Computed values

- InB3O6 (Ibam, #72): DFT (r2SCAN) bulk modulus 162 GPa
- AgMg8 (Cmcm, #63): DFT (r2SCAN) shear modulus 28 GPa, Young's modulus 70 GPa